Relaxed structures from a DFT study of Ge at the coincidence interface of Ru(0001) with Ta-terminated WC-type TaN(0001)

They can include metastable forms and reference structures, such as a clean host or a free molecule. Learned potentials proposed many of the starting structures, and made any amorphous part.

A periodic cell (GeN39Ru95Ta52), relaxed in r2SCAN with the first 42 atoms held:
187
Lattice="10.8172 0 0 -5.4086 9.368 0 -5.4086 3.1227 23.8692" pbc="T T T"
Ru -0.046 1.542 0.071
Ru 8.016 1.461 0.108
Ru 2.66 1.69 0.108
Ru -1.348 3.868 0.1
Ru 1.404 4 0.096
Ru -2.651 6.147 0.096
Ru -0.004 6.244 0.089
Ru 5.537 6.213 0.108
Ru 2.725 6.268 0.1
Ru -4.056 8.632 0.071
Ru -1.39 8.596 0.1
Ru 1.235 8.585 0.096
Ru 4.089 8.559 0.071
Ru 5.303 1.584 0.248
Ru 6.787 3.802 0.248
Ru 4.124 3.978 0.248
N 0.848 2.87 20.222
N -6.237 6.509 20.219
N -3.352 7.193 20.222
N 2.492 8.669 20.222
N -5.413 9.367 20.196
N -2.526 10.082 20.219
N -7.475 11.509 20.219
N 3.747 3.616 20.254
N -4.156 4.309 20.254
N -1.231 5.017 20.259
N 1.672 5.795 20.259
N -0.453 7.92 20.259
N 0.396 10.807 20.254
Ta 5.404 3.121 21.706
Ta -2.441 3.787 21.707
Ta 0.52 4.522 21.709
Ta 3.342 5.363 21.707
Ta -4.619 5.99 21.709
Ta -1.757 6.651 21.709
Ta 1.225 7.559 21.709
Ta -6.657 8.221 21.673
Ta -3.798 8.862 21.673
Ta -0.914 9.583 21.707
Ta -8.734 10.367 21.709
Ta -5.783 11.017 21.673
Ta -2.886 11.743 21.709
Ru -0.009 4.675 2.217
Ru -1.365 7.026 2.221
Ru 1.348 7.022 2.219
Ru 4.093 7.017 2.248
Ru -5.42 9.364 2.246
Ru -1.389 2.3 2.255
Ru 1.314 2.347 2.257
Ru 6.748 2.292 2.322
Ru 4.012 2.366 2.317
Ru -2.702 4.663 2.278
Ru 2.707 4.7 2.271
Ru 5.44 4.698 2.318
Ru -4.042 7.043 2.263
Ru 2.702 9.334 2.262
Ru -2.732 9.403 2.251
Ru -0.032 9.363 2.276
Ru -0.011 6.236 4.343
Ru 5.381 1.55 4.397
Ru 8.102 1.532 4.398
Ru -0.015 1.552 4.363
Ru 2.673 1.565 4.381
Ru -1.363 3.893 4.356
Ru 1.336 3.903 4.366
Ru 4.044 3.907 4.413
Ru 6.755 3.892 4.403
Ru -2.708 6.24 4.364
Ru 2.699 6.24 4.372
Ru 5.409 6.25 4.383
Ru -4.066 8.591 4.371
Ru -1.369 8.587 4.365
Ru 1.333 8.566 4.355
Ru 4.054 8.568 4.367
Ru -1.377 2.322 6.495
Ru 1.322 2.33 6.541
Ru 4.035 2.323 6.548
Ru 6.754 2.331 6.508
Ru -2.725 4.689 6.523
Ru -0.034 4.663 6.506
Ru 2.678 4.664 6.534
Ru 5.392 4.683 6.545
Ru -4.069 7.032 6.529
Ru -1.366 7.034 6.499
Ru 1.343 7.004 6.513
Ru 4.055 7.01 6.538
Ru 2.698 9.341 6.497
Ru -5.423 9.359 6.528
Ru -2.723 9.375 6.532
Ru -0.002 9.358 6.529
Ru -1.428 3.888 8.623
Ru 1.28 3.876 8.632
Ru -0.033 6.217 8.575
Ru 2.706 6.198 8.632
Ru -2.722 6.278 8.614
Ru 1.351 8.534 8.633
Ru -1.351 8.623 8.619
Ru -0.052 1.524 8.654
Ru 5.406 1.543 8.671
Ge 8.056 1.476 8.726
Ru 2.65 1.571 8.674
Ru 4.025 3.881 8.663
Ru 6.729 3.916 8.664
Ru 5.418 6.243 8.673
Ru 4.074 8.544 8.667
Ru -4.074 8.607 8.655
Ru -0.177 4.695 10.695
Ru 1.33 6.862 10.686
Ru -1.298 7.091 10.656
Ru -1.518 2.284 10.838
Ru 4.043 2.344 10.805
Ru 1.202 2.368 10.827
Ru 2.63 4.586 10.777
Ru 5.355 4.642 10.806
Ru -2.805 4.763 10.774
Ru 4.068 6.919 10.813
Ru -3.977 7.08 10.82
Ru 0.068 9.339 10.772
Ru -5.438 9.351 10.839
Ru -2.68 9.422 10.813
Ru 6.664 2.386 10.928
Ru 2.7 9.145 10.925
Ta 2.539 2.38 13.071
Ta 5.434 3.128 13.097
Ta -2.403 3.806 13.076
Ta 0.545 4.543 13.082
Ta 3.348 5.359 13.077
Ta -4.608 5.998 13.073
Ta -1.731 6.653 13.077
Ta 1.243 7.576 13.082
Ta -6.65 8.221 13.1
Ta -3.794 8.866 13.089
Ta -0.898 9.591 13.075
Ta 2.111 10.385 13.076
Ta -5.768 11.044 13.084
N 3.752 3.619 14.538
N -4.141 4.314 14.533
N -1.209 5.031 14.533
N 1.682 5.809 14.535
N -0.44 7.924 14.527
N 0.406 10.814 14.541
N -2.051 2.155 14.565
N 0.861 2.88 14.559
N 4.584 6.514 14.562
N -3.346 7.196 14.551
N 2.504 8.679 14.564
N -5.406 9.375 14.575
N -2.519 10.083 14.558
Ta 2.502 2.411 15.955
Ta 5.411 3.126 15.957
Ta -2.484 3.84 15.955
Ta 0.43 4.573 15.954
Ta 3.337 5.298 15.955
Ta -4.57 6.002 15.955
Ta -1.661 6.721 15.95
Ta 1.246 7.457 15.955
Ta -6.655 8.176 15.963
Ta -3.744 8.886 15.96
Ta -0.84 9.61 15.953
Ta 2.077 10.334 15.959
Ta -5.816 11.055 15.96
N 0.841 2.893 17.392
N 3.748 3.612 17.394
N -4.154 4.32 17.394
N -1.239 5.044 17.394
N 1.667 5.775 17.395
N -6.237 6.486 17.392
N -3.324 7.198 17.39
N -0.422 7.926 17.393
N 2.487 8.653 17.393
N -5.407 9.371 17.389
N -2.496 10.093 17.391
N 0.409 10.81 17.394
N -7.489 11.533 17.392
Ta 5.407 3.123 18.833
Ta -2.49 3.837 18.829
Ta 0.424 4.569 18.834
Ta 3.33 5.294 18.83
Ta -4.574 5.999 18.826
Ta -1.666 6.717 18.832
Ta 1.238 7.452 18.834
Ta -6.661 8.171 18.815
Ta -3.747 8.883 18.814
Ta -0.843 9.606 18.829
Ta -8.745 10.329 18.827
Ta -5.821 11.051 18.815
Ta -2.91 11.777 18.826

A periodic cell (GeN39Ru95Ta52), relaxed in r2SCAN with the first 42 atoms held:
187
Lattice="10.8172 0 0 -5.4086 9.368 0 -5.4086 3.1227 23.8692" pbc="T T T"
Ru -0.046 1.542 0.071
Ru 8.016 1.461 0.108
Ru 2.66 1.69 0.108
Ru -1.348 3.868 0.1
Ru 1.404 4 0.096
Ru -2.651 6.147 0.096
Ru -0.004 6.244 0.089
Ru 5.537 6.213 0.108
Ru 2.725 6.268 0.1
Ru -4.056 8.632 0.071
Ru -1.39 8.596 0.1
Ru 1.235 8.585 0.096
Ru 4.089 8.559 0.071
Ru 5.303 1.584 0.248
Ru 6.787 3.802 0.248
Ru 4.124 3.978 0.248
N 0.848 2.87 20.222
N -6.237 6.509 20.219
N -3.352 7.193 20.222
N 2.492 8.669 20.222
N -5.413 9.367 20.196
N -2.526 10.082 20.219
N -7.475 11.509 20.219
N 3.747 3.616 20.254
N -4.156 4.309 20.254
N -1.231 5.017 20.259
N 1.672 5.795 20.259
N -0.453 7.92 20.259
N 0.396 10.807 20.254
Ta 5.404 3.121 21.706
Ta -2.441 3.787 21.707
Ta 0.52 4.522 21.709
Ta 3.342 5.363 21.707
Ta -4.619 5.99 21.709
Ta -1.757 6.651 21.709
Ta 1.225 7.559 21.709
Ta -6.657 8.221 21.673
Ta -3.798 8.862 21.673
Ta -0.914 9.583 21.707
Ta -8.734 10.367 21.709
Ta -5.783 11.017 21.673
Ta -2.886 11.743 21.709
Ru -1.386 2.303 2.249
Ru -0.009 4.676 2.221
Ru -1.365 7.027 2.219
Ru 1.35 7.024 2.222
Ru 4.091 7.021 2.25
Ru -5.418 9.366 2.236
Ru 1.313 2.348 2.262
Ru 6.746 2.296 2.319
Ru 4.013 2.367 2.322
Ru -2.699 4.663 2.269
Ru 2.707 4.702 2.271
Ru 5.44 4.699 2.322
Ru -4.043 7.045 2.26
Ru 2.705 9.335 2.272
Ru -2.731 9.406 2.252
Ru -0.032 9.364 2.267
Ru -0.012 6.238 4.339
Ru 8.102 1.537 4.38
Ru -0.022 1.555 4.375
Ru 2.674 1.567 4.386
Ru 5.385 1.553 4.41
Ru -1.363 3.89 4.359
Ru 1.334 3.903 4.366
Ru 4.044 3.91 4.412
Ru 6.753 3.893 4.406
Ru -2.71 6.246 4.36
Ru 2.701 6.243 4.371
Ru 5.413 6.255 4.38
Ru -4.064 8.595 4.369
Ru -1.374 8.589 4.364
Ru 1.337 8.573 4.359
Ru 4.053 8.575 4.376
Ru -1.379 2.326 6.529
Ru 1.316 2.333 6.545
Ru 6.742 2.339 6.534
Ru -2.726 4.693 6.518
Ru -0.036 4.668 6.502
Ru 2.679 4.676 6.539
Ru 5.389 4.69 6.544
Ru -4.065 7.039 6.536
Ru -1.365 7.037 6.499
Ru 1.35 6.999 6.497
Ru 4.051 7.008 6.525
Ru -5.42 9.365 6.525
Ru -2.724 9.378 6.54
Ru -0.003 9.361 6.518
Ru 2.694 9.351 6.539
Ru 4.037 2.329 6.551
Ru 8.078 1.537 8.623
Ru -1.421 3.882 8.606
Ru 1.287 3.878 8.631
Ru -0.023 6.229 8.57
Ru 2.713 6.213 8.649
Ru -2.715 6.286 8.622
Ru 1.367 8.533 8.595
Ru -1.345 8.625 8.615
Ru 4.055 8.559 8.645
Ru -0.052 1.541 8.662
Ru 2.66 1.571 8.669
Ru 5.412 1.556 8.667
Ru 4.032 3.88 8.659
Ru 6.728 3.915 8.653
Ru 5.415 6.258 8.673
Ru -4.071 8.612 8.654
Ru -0.171 4.686 10.672
Ru -2.782 4.75 10.749
Ru 1.313 6.776 10.747
Ru -1.266 7.107 10.656
Ru -1.471 2.318 10.823
Ru 4.089 2.328 10.811
Ru 1.218 2.376 10.831
Ru 6.704 2.417 10.835
Ru 2.668 4.574 10.763
Ru 5.363 4.623 10.813
Ru -3.975 7.086 10.822
Ge 2.734 9.177 10.774
Ru -2.66 9.423 10.822
Ru 0.11 9.352 10.771
Ru 4.085 6.897 10.855
Ru -5.389 9.377 10.868
Ta 2.534 2.376 13.073
Ta 5.42 3.119 13.1
Ta -2.414 3.794 13.069
Ta 0.54 4.55 13.075
Ta 3.342 5.358 13.082
Ta -4.614 5.992 13.071
Ta -1.736 6.646 13.068
Ta 1.249 7.576 13.093
Ta -6.648 8.22 13.099
Ta -3.786 8.862 13.094
Ta -0.885 9.589 13.07
Ta 2.115 10.384 13.084
Ta -5.76 11.033 13.097
N 3.757 3.62 14.535
N -4.144 4.312 14.531
N -1.212 5.027 14.528
N 1.678 5.806 14.536
N -0.434 7.919 14.521
N 0.42 10.814 14.533
N -2.05 2.156 14.562
N 0.861 2.877 14.557
N 4.588 6.518 14.561
N -3.344 7.191 14.55
N 2.508 8.677 14.574
N -5.401 9.371 14.576
N -2.512 10.081 14.559
Ta -1.66 6.718 15.947
Ta 2.506 2.41 15.955
Ta 5.414 3.125 15.957
Ta -2.483 3.84 15.952
Ta 0.43 4.572 15.952
Ta 3.338 5.298 15.957
Ta -4.568 6 15.955
Ta 1.247 7.456 15.959
Ta -6.653 8.175 15.966
Ta -3.741 8.885 15.96
Ta -0.837 9.609 15.952
Ta 2.082 10.333 15.957
Ta -5.813 11.054 15.964
N 0.842 2.893 17.391
N 3.749 3.611 17.394
N -4.153 4.319 17.393
N -1.239 5.043 17.392
N 1.667 5.775 17.394
N -6.236 6.486 17.392
N -3.322 7.197 17.389
N -0.421 7.925 17.392
N 2.489 8.653 17.395
N -5.405 9.37 17.389
N -2.493 10.092 17.389
N 0.412 10.809 17.393
N -7.489 11.531 17.391
Ta 5.408 3.123 18.834
Ta -2.49 3.837 18.829
Ta 0.424 4.569 18.834
Ta 3.33 5.294 18.83
Ta -4.573 5.999 18.826
Ta -1.665 6.716 18.832
Ta 1.239 7.452 18.835
Ta -6.66 8.171 18.816
Ta -3.746 8.883 18.814
Ta -0.842 9.605 18.828
Ta -8.745 10.329 18.828
Ta -5.821 11.051 18.815
Ta -2.91 11.777 18.826

A periodic cell (GeN39Ru95Ta52), relaxed in r2SCAN with the first 42 atoms held:
187
Lattice="10.8172 0 0 -5.4086 9.368 0 -5.4086 3.1227 23.8692" pbc="T T T"
Ru -0.046 1.542 0.071
Ru 8.016 1.461 0.108
Ru 2.66 1.69 0.108
Ru -1.348 3.868 0.1
Ru 1.404 4 0.096
Ru -2.651 6.147 0.096
Ru -0.004 6.244 0.089
Ru 5.537 6.213 0.108
Ru 2.725 6.268 0.1
Ru -4.056 8.632 0.071
Ru -1.39 8.596 0.1
Ru 1.235 8.585 0.096
Ru 4.089 8.559 0.071
Ru 5.303 1.584 0.248
Ru 6.787 3.802 0.248
Ru 4.124 3.978 0.248
N 0.848 2.87 20.222
N -6.237 6.509 20.219
N -3.352 7.193 20.222
N 2.492 8.669 20.222
N -5.413 9.367 20.196
N -2.526 10.082 20.219
N -7.475 11.509 20.219
N 3.747 3.616 20.254
N -4.156 4.309 20.254
N -1.231 5.017 20.259
N 1.672 5.795 20.259
N -0.453 7.92 20.259
N 0.396 10.807 20.254
Ta 5.404 3.121 21.706
Ta -2.441 3.787 21.707
Ta 0.52 4.522 21.709
Ta 3.342 5.363 21.707
Ta -4.619 5.99 21.709
Ta -1.757 6.651 21.709
Ta 1.225 7.559 21.709
Ta -6.657 8.221 21.673
Ta -3.798 8.862 21.673
Ta -0.914 9.583 21.707
Ta -8.734 10.367 21.709
Ta -5.783 11.017 21.673
Ta -2.886 11.743 21.709
Ru -1.385 2.307 2.249
Ru -0.008 4.679 2.22
Ru -1.363 7.031 2.221
Ru 1.351 7.027 2.219
Ru -5.415 9.368 2.235
Ru 6.747 2.299 2.322
Ru 1.316 2.351 2.26
Ru 4.015 2.371 2.323
Ru -2.698 4.665 2.269
Ru 2.707 4.704 2.269
Ru 5.442 4.701 2.321
Ru -4.042 7.049 2.261
Ru 4.093 7.023 2.26
Ru 2.706 9.337 2.263
Ru -2.729 9.408 2.252
Ru -0.029 9.367 2.271
Ru -0.009 6.247 4.344
Ru 8.106 1.544 4.381
Ru -0.017 1.563 4.366
Ru 2.68 1.571 4.384
Ru 5.39 1.558 4.412
Ru -1.361 3.896 4.361
Ru 1.337 3.909 4.36
Ru 4.052 3.916 4.415
Ru 6.762 3.895 4.406
Ru 2.703 6.25 4.365
Ru -2.702 6.251 4.361
Ru 5.418 6.26 4.382
Ru -4.058 8.6 4.377
Ru -1.367 8.592 4.371
Ru 1.342 8.578 4.365
Ru 4.056 8.583 4.371
Ru -1.375 2.337 6.532
Ru 1.327 2.344 6.533
Ru 6.756 2.342 6.547
Ru -2.719 4.701 6.525
Ru -0.027 4.679 6.505
Ru 2.687 4.673 6.518
Ru 5.401 4.691 6.535
Ru -4.052 7.046 6.531
Ru -1.359 7.045 6.51
Ru 1.356 7.02 6.503
Ru 4.059 7.022 6.536
Ru -5.408 9.377 6.516
Ru -2.715 9.386 6.542
Ru 0.01 9.367 6.534
Ru 2.698 9.361 6.531
Ru 4.044 2.345 6.555
Ru -0.035 1.556 8.647
Ru -1.408 3.897 8.62
Ru 1.299 3.891 8.616
Ru -0.007 6.247 8.578
Ru 2.72 6.204 8.61
Ru -2.71 6.294 8.63
Ru 5.43 6.269 8.637
Ru -1.341 8.631 8.625
Ru 1.384 8.553 8.633
Ru 4.082 8.587 8.61
Ru 8.098 1.53 8.658
Ru 2.67 1.587 8.667
Ru 5.414 1.559 8.667
Ru 4.046 3.903 8.676
Ru 6.742 3.917 8.662
Ru -4.062 8.621 8.663
Ru -0.125 4.717 10.676
Ru 1.364 6.888 10.703
Ge 4.125 6.917 10.748
Ru -1.263 7.111 10.676
Ru -1.442 2.335 10.804
Ru 1.218 2.391 10.816
Ru 4.104 2.353 10.819
Ru 6.727 2.363 10.827
Ru 2.629 4.54 10.796
Ru 5.418 4.619 10.847
Ru -2.77 4.765 10.761
Ru 2.726 9.234 10.845
Ru -5.384 9.399 10.847
Ru 0.105 9.356 10.771
Ru -2.665 9.453 10.819
Ru -3.928 7.119 10.882
Ta 2.516 2.362 13.074
Ta 5.389 3.123 13.1
Ta -2.429 3.789 13.068
Ta 0.523 4.534 13.08
Ta 3.341 5.392 13.066
Ta -4.599 5.966 13.088
Ta -1.752 6.631 13.085
Ta 1.206 7.569 13.09
Ta -6.663 8.214 13.093
Ta -3.793 8.852 13.099
Ta -0.918 9.579 13.074
Ta 2.086 10.368 13.069
Ta -5.773 11.017 13.087
N 3.741 3.617 14.527
N -4.154 4.303 14.537
N -1.224 5.015 14.534
N 1.667 5.797 14.529
N -0.454 7.911 14.534
N 0.396 10.804 14.533
N -2.061 2.14 14.557
N 0.851 2.865 14.556
N 4.582 6.505 14.568
N -3.348 7.183 14.567
N 2.498 8.672 14.553
N -5.415 9.36 14.568
N -2.526 10.071 14.563
Ta 2.496 2.404 15.955
Ta 5.403 3.118 15.956
Ta -2.491 3.828 15.954
Ta 0.422 4.563 15.952
Ta 3.328 5.293 15.953
Ta -4.576 5.994 15.961
Ta -1.668 6.712 15.956
Ta 1.238 7.449 15.956
Ta -6.663 8.166 15.959
Ta -3.751 8.877 15.963
Ta -0.847 9.602 15.954
Ta 2.07 10.327 15.953
Ta -5.822 11.045 15.959
N 0.836 2.887 17.39
N 3.742 3.608 17.392
N -4.159 4.314 17.394
N -1.245 5.036 17.394
N 1.661 5.769 17.392
N -6.243 6.482 17.391
N -3.328 7.192 17.393
N -0.426 7.921 17.395
N 2.483 8.647 17.39
N -5.413 9.364 17.387
N -2.5 10.088 17.391
N 0.405 10.805 17.393
N -7.494 11.525 17.389
Ta 5.405 3.12 18.833
Ta -2.492 3.834 18.829
Ta 0.421 4.566 18.833
Ta 3.327 5.292 18.829
Ta -4.576 5.996 18.828
Ta -1.668 6.713 18.834
Ta 1.236 7.449 18.834
Ta -6.664 8.168 18.815
Ta -3.75 8.881 18.815
Ta -0.846 9.603 18.829
Ta -8.748 10.326 18.826
Ta -5.824 11.048 18.814
Ta -2.913 11.774 18.826

A periodic cell (GeN39Ru95Ta52), relaxed in r2SCAN with the first 42 atoms held:
187
Lattice="10.8172 0 0 -5.4086 9.368 0 -5.4086 3.1227 23.8692" pbc="T T T"
Ru -0.046 1.542 0.071
Ru 8.016 1.461 0.108
Ru 2.66 1.69 0.108
Ru -1.348 3.868 0.1
Ru 1.404 4 0.096
Ru -2.651 6.147 0.096
Ru -0.004 6.244 0.089
Ru 5.537 6.213 0.108
Ru 2.725 6.268 0.1
Ru -4.056 8.632 0.071
Ru -1.39 8.596 0.1
Ru 1.235 8.585 0.096
Ru 4.089 8.559 0.071
Ru 5.303 1.584 0.248
Ru 6.787 3.802 0.248
Ru 4.124 3.978 0.248
N 0.848 2.87 20.222
N -6.237 6.509 20.219
N -3.352 7.193 20.222
N 2.492 8.669 20.222
N -5.413 9.367 20.196
N -2.526 10.082 20.219
N -7.475 11.509 20.219
N 3.747 3.616 20.254
N -4.156 4.309 20.254
N -1.231 5.017 20.259
N 1.672 5.795 20.259
N -0.453 7.92 20.259
N 0.396 10.807 20.254
Ta 5.404 3.121 21.706
Ta -2.441 3.787 21.707
Ta 0.52 4.522 21.709
Ta 3.342 5.363 21.707
Ta -4.619 5.99 21.709
Ta -1.757 6.651 21.709
Ta 1.225 7.559 21.709
Ta -6.657 8.221 21.673
Ta -3.798 8.862 21.673
Ta -0.914 9.583 21.707
Ta -8.734 10.367 21.709
Ta -5.783 11.017 21.673
Ta -2.886 11.743 21.709
Ru -1.381 2.302 2.247
Ru -0.006 4.678 2.225
Ru -1.356 7.028 2.225
Ru 1.354 7.022 2.225
Ru 4.099 7.02 2.247
Ru -5.412 9.365 2.239
Ru -2.726 9.406 2.247
Ru 1.318 2.348 2.26
Ru 6.75 2.297 2.322
Ru 4.021 2.367 2.322
Ru -2.695 4.662 2.277
Ru 2.712 4.701 2.276
Ru 5.447 4.696 2.322
Ru -4.037 7.045 2.26
Ru 2.709 9.334 2.26
Ru -0.025 9.365 2.276
Ru 8.114 1.537 4.382
Ru -0.013 1.553 4.373
Ru 2.683 1.565 4.381
Ru 5.396 1.552 4.412
Ru -1.361 3.881 4.359
Ru 1.349 3.901 4.36
Ru 4.056 3.911 4.412
Ru 6.769 3.892 4.413
Ru -2.703 6.242 4.359
Ru -0.002 6.241 4.363
Ru 2.721 6.244 4.359
Ru 5.423 6.255 4.382
Ru -4.056 8.596 4.373
Ru -1.365 8.597 4.358
Ru 1.349 8.58 4.359
Ru 4.064 8.576 4.373
Ru -1.368 2.324 6.532
Ru 1.34 2.339 6.543
Ru 4.048 2.334 6.548
Ru 6.768 2.331 6.547
Ru -2.707 4.687 6.53
Ru -0.014 4.659 6.464
Ru 2.7 4.674 6.53
Ru 5.409 4.689 6.547
Ru -4.049 7.031 6.542
Ru -1.362 7.043 6.464
Ru 1.376 7.02 6.463
Ru 4.075 7.015 6.533
Ru -5.41 9.364 6.54
Ru -2.708 9.383 6.533
Ru 0.007 9.363 6.531
Ru 2.708 9.352 6.543
Ge 0.004 6.241 8.48
Ru -1.413 3.856 8.649
Ru 1.331 3.89 8.632
Ru -2.7 6.263 8.631
Ru 1.37 8.567 8.633
Ru -0.027 1.549 8.665
Ru 8.11 1.522 8.668
Ru 2.676 1.574 8.668
Ru 5.421 1.553 8.666
Ru 4.048 3.888 8.666
Ru 6.756 3.911 8.665
Ru 2.772 6.209 8.651
Ru 5.441 6.255 8.667
Ru -4.049 8.609 8.666
Ru 4.077 8.563 8.665
Ru -1.357 8.655 8.651
Ru -0.121 4.774 10.659
Ru 1.333 6.867 10.666
Ru -1.206 7.073 10.661
Ru -1.438 2.324 10.827
Ru 4.1 2.343 10.821
Ru 1.257 2.381 10.823
Ru 6.733 2.372 10.821
Ru 2.678 4.589 10.79
Ru 5.392 4.637 10.821
Ru -2.767 4.747 10.79
Ru 4.114 6.954 10.828
Ru -3.969 7.082 10.822
Ru 2.715 9.258 10.824
Ru -5.409 9.363 10.845
Ru -2.672 9.442 10.828
Ru 0.09 9.382 10.793
Ta 2.52 2.367 13.077
Ta 5.404 3.122 13.095
Ta -2.439 3.795 13.083
Ta 0.52 4.5 13.057
Ta 3.332 5.36 13.082
Ta -4.625 5.998 13.076
Ta -1.779 6.663 13.057
Ta 1.244 7.572 13.059
Ta -6.655 8.221 13.096
Ta -3.801 8.864 13.096
Ta -0.905 9.579 13.084
Ta 2.092 10.368 13.076
Ta -5.783 11.013 13.096
N 3.746 3.615 14.533
N -4.157 4.311 14.533
N -1.229 5.026 14.518
N 1.663 5.793 14.518
N -0.448 7.914 14.518
N 0.398 10.807 14.534
N -2.062 2.144 14.564
N 0.848 2.866 14.558
N 4.576 6.512 14.564
N -3.357 7.195 14.559
N 2.495 8.671 14.56
N -5.413 9.367 14.584
N -2.527 10.076 14.564
Ta 0.419 4.569 15.945
Ta -1.667 6.715 15.945
Ta 1.235 7.448 15.946
Ta 2.495 2.406 15.957
Ta 5.404 3.121 15.956
Ta -2.493 3.835 15.954
Ta 3.327 5.293 15.954
Ta -4.578 5.999 15.957
Ta -6.665 8.169 15.964
Ta -3.751 8.881 15.964
Ta -0.847 9.604 15.954
Ta 2.07 10.328 15.957
Ta -5.824 11.049 15.964
N 0.835 2.891 17.39
N 3.743 3.609 17.393
N -4.16 4.317 17.393
N -1.245 5.04 17.39
N 1.659 5.771 17.39
N -6.244 6.483 17.392
N -3.328 7.194 17.391
N -0.427 7.921 17.39
N 2.481 8.648 17.391
N -5.413 9.367 17.39
N -2.5 10.089 17.392
N 0.404 10.807 17.393
N -7.495 11.528 17.392
Ta 5.404 3.121 18.833
Ta -2.493 3.835 18.828
Ta 0.42 4.567 18.831
Ta 3.326 5.293 18.828
Ta -4.577 5.997 18.826
Ta -1.668 6.714 18.831
Ta 1.235 7.45 18.831
Ta -6.665 8.169 18.815
Ta -3.75 8.881 18.816
Ta -0.846 9.604 18.828
Ta -8.748 10.327 18.826
Ta -5.824 11.05 18.815
Ta -2.913 11.775 18.826
